{"compound": "Ca₂SiGeO₆", "space_group": "No. 225", "method": "HSE", "remark": "doubtful: the cell and its end members may not have kept one structure", "energy of mixing from CaSiO3 and CaGeO3 in the Pm-3m structure [meV/atom]": 1.197}